{"compound": "MeNH2 adsorbed on amorphous SiO2 with 4.1 OH per nm²", "system": "molecular adsorption, coverage 0.69 nm⁻²", "method": "HSE06-D3//r²SCAN+rVV10", "remark": "the same calculation in r2SCAN+rVV10 missed its lab check; one small patch, and a learned potential made the glass; the surface is metastable, as it has a lower form", "adsorption energy E_ads (negative = exothermic) [eV]": -1.01}